Calculated properties

1. Al (space group P6/mmm, hexagonal): SOGGA (remark: doubtful) average Fermi velocity 13.89 10⁵ m/s
2. NbS (niobium sulfide) (space group P6₃/mmc, hexagonal), wurtzite-type initial configuration: LDA average Fermi velocity 3.753 10⁵ m/s, ΔE relative to the NiAs-type structure 545.8 meV/atom
3. anti-CdI2-type CTa₂: MS2 (remark: doubtful) average Fermi velocity 4.295 10⁵ m/s
4. In₂Se (indium selenide) (space group P3̄m1, trigonal): WC (remark: doubtful) average Fermi velocity 7.834 10⁵ m/s
5. NiPdHg₂ intermetallic (space group P4/mmm, tetragonal): PBEsol (remark: doubtful) average Fermi velocity 4.632 10⁵ m/s
6. BS (space group P6₃mc, hexagonal): rev-vdW-DF2 (remark: doubtful) average Fermi velocity 6.910 10⁵ m/s
7. MnRhNiZn (space group Pmmm): PBEsol (remark: doubtful) average Fermi velocity 3.378 10⁵ m/s
8. V2CrFe (space group Fm-3m), on the lattice of V2MoFe: BLYP (remark: doubtful) average Fermi velocity 2.191 10⁵ m/s
9. WCo2Ni (space group P4/mmm), +2.4% uniaxial strain along [001], other dimensions held: r2SCAN average Fermi velocity 2.449 10⁵ m/s, elastic strain energy 8.213 meV/atom, uniaxial tensile stress (negative in compression) 9.679 GPa
10. Np (space group P4/nmm): r²SCAN+SOC (remark: doubtful) average Fermi velocity 1.845 10⁵ m/s
11. AgW₃ intermetallic (space group Fm3̄m, cubic): PBEsol (remark: doubtful) average Fermi velocity 2.402 10⁵ m/s
12. L1₂-ordered AgPt₃, +0.75% [111] uniaxial strain: WC average Fermi velocity 4.169 10⁵ m/s